With RPBE, we obtain for the (110) surface of SnSiO4 [C2221] (5.1 Å film) a calculated E_g of 2.9 eV.

Calculations on the (001) surface of W2MoSi6 [C222] (19.8 Å film) with DFT-PBE yield a surface energy per unit area of 2.0 J/m2.

With DFT-PBE, we obtain for a (0 0 1)-oriented KFeSe2 surface [C2/c, no. 15] (5.2 Å slab) (remark: not the ground state) an EA of 4.6 eV.

With DFT-PBE, we obtain for ordered Ga0.2Al0.8As [Imm2, no. 44] a calculated E_g (direct) of 1.388 eV.

Calculations on ordered Al0.25In0.5Ga0.25As0.5Sb0.5 [Pmm2, no. 25] with DFT-PBEsol yield a bulk modulus B of 54 GPa.

With DFT (LDA), we obtain for a (11-20)-oriented CuPt-ordered In0.5Al0.5P surface (10.1 Å slab) a VBM depth below vacuum of 5.6 eV.

Calculations on Hf2ZrSi3N8 [P1, no. 1] with PET-OMAD-S (machine-learned potential) yield a volume per atom of 12 A^3/atom.

Calculations on CdHgSSe [P3m1] with DFT-PBE yield a bulk modulus B of 47 GPa.

Calculations on the (001) surface of HfTiSi4 [P2/c] (4.2 Å film) with PET-OMAD-S (machine-learned potential) yield a surface energy per unit area of 2.1 J/m2.

With DFT-PBEsol, we obtain for neutral Vac_Al (next to 1 As and 3 Bi) in GaAl3As3Bi [R3m, no. 160] (32-atom host supercell) a highest spin magnetic moment among all atomic sites of 0.081 μ_B.

With PBE+U, we obtain for neutral Va_Ta (4-fold site) in Ta3VO10 [P-4, no. 81] (28-atom host supercell) a total spin moment per cell of 5 μ_B and a highest spin magnetic moment among all atomic sites of 1.172 μ_B.

Calculations on ordered Ga0.4Al0.6As0.8Sb0.2 [R3m, no. 160] with PET-OMat-S (machine-learned potential) yield an enthalpy of formation of -0.4 eV/atom.

Calculations on wurtzite CuCl [P63mc, no. 186] with MACE-MPA-0 (machine-learned potential) yield an enthalpy of formation of -0.5 eV/atom. When CuCl (cubic, F-43m) is measured, the formation enthalpy is -136 kJ/mol.

With DFT-PBEsol, we obtain for neutral H_i in ordered Mg0.5Zn0.5Al2O4 [F-43m, no. 216] (28-atom host supercell) a calculated maximum gap around the Fermi energy of 1.312 eV and a calculated HOMO-LUMO energy gap ΔE_HL of 0.747 eV.

Calculations on Ge8SnSi [Cm] with PET-MAD-S 1.6 (machine-learned potential) yield a bulk modulus B of 61 GPa.

With DFT-PBE, we obtain for fcc Ti an a of 4.112 angstrom, a ρ_calc of 4.572 g/cc, an average nearest-neighbor distance of 2.908 angstrom and a closest atom–atom distance of 2.908 angstrom. In experiments on Ti (fcc, Fm-3m), a = 4.116 Å (film, nanostructure, nanocrystalline, ECR plasma sputtered on NaCl, X-ray and electron diffraction). In experiments on Ti (α, hexagonal, P63/mmc), the density is 4.5 g/cm³.

With r²SCAN+rVV10, we obtain for Sb_Ge in GeSiN2O [P1, no. 1] (substituted fraction x = 1/7) a total spin moment per cell of 1 μ_B and a highest spin magnetic moment among all atomic sites of 0.233 μ_B.

Calculations on neutral Ti_i in TiSnTaS6 [P3m1, no. 156] (36-atom host supercell) with SCAN yield a DOS within ~0.4 eV of E_F of 0.428 states/eV per atom.

Calculations on the (11-20) surface of Ga3AsSb2 [P3m1] (4.3 Å film) with DFT-PBE yield a VBM depth below vacuum of 5.0 eV.

Calculations on the (11-20) surface of w-BN [P63mc] (6.4 Å film) with DFT-PBE yield a VBM depth below vacuum of 6.4 eV.

Calculations on NiH [Fm-3m] with BLYP yield an enthalpy of formation of 0.0 eV/atom. When NiH (Fm-3m) is measured, the formation enthalpy is -4.4 kJ/mol.

With DFT-PBE, we obtain for ordered Zn0.75Cd0.25O [Pm-3m, no. 221] a ρ_calc of 6.878 g/cc, an average nearest-neighbor distance of 2.240 angstrom, an a of 4.480 angstrom, a mean Cd–neighbor distance (6 nearest neighbors) of 2.240 angstrom and a mean Zn–neighbor distance (6 nearest neighbors) of 2.240 angstrom.

Calculations on Mg2TiSiO6 [Cm, no. 8] with rSCAN (remark: doubtful: it includes the strain energy of another functional's geometry) yield an enthalpy of formation of -3.0 eV/atom.

Calculations on a neutral Re vacancy in NbReSi [P31m] (27-atom cell, from the pure elements) with DFT-PBEsol yield an E_form of 0.8 eV.

Calculations on In3PAsSb [Cm, no. 8] with DFT-PBEsol (remark: doubtful) yield an isotropic shear modulus μ (Hill approximation) of 25.59 GPa, a Young's modulus E in the Hill approximation of 66.24 GPa, a ν_H of 0.294, a Vickers hardness (empirical model) of 3.864 GPa, a v_L (polycrystal) of 4.025 km/s and a polycrystalline transverse sound velocity of 2.173 km/s.

Calculations on a two-dimensional (2D) nanosheet of ZrSnN2Cl2 with DFT-HSE06 yield a VBM depth below vacuum of 7.8 eV.

Calculations on ordered Na0.5Li0.5BaH3 [I4/mmm, no. 139] with DFT-PBE yield an a of 5.847 angstrom, a lattice parameter c of 8.268 angstrom, a ρ_calc of 3.649 g/cc, an average nearest-neighbor distance of 2.175 angstrom and a mean Ba–neighbor distance (12 nearest neighbors) of 2.925 angstrom.

With PBE+D3(BJ), we obtain for beta-Li3PO4 [Pmn21] a calculated maximum gap around the Fermi energy of 5.952 eV and a calculated HOMO-LUMO energy gap ΔE_HL of 5.952 eV. Measurements on Li3PO4 (γ, Pnma) find a band gap of 8.0 eV (single crystal).

Calculations on ordered SnSi1.5Ge1.5C [R3m, no. 160] with DFT-PBEsol (remark: doubtful) yield a DOS within ~0.2 eV of E_F of 0.196 states/eV per atom.

Calculations on the (100) surface of rutile GeO2 [P42/mnm] (13.3 Å film) with HSE06@PBE yield an EA of 6.0 eV.

Calculations on a two-dimensional (2D) nanosheet of MoReSe3S with DFT-PBEsol yield a DOS within ~0.4 eV of E_F of 0.385 states/eV per atom and an enthalpy of mixing from the two-dimensional end members MoReS4 and MoReSe4 of the same structure type of 6.584 meV per atom.

Calculations on a two-dimensional (2D) nanosheet of Hf2ZrS3Se3 [Cm, no. 8] (layer count 2) with vdW-DF-C09 (remark: doubtful) yield a VBM depth below vacuum of 5.7 eV.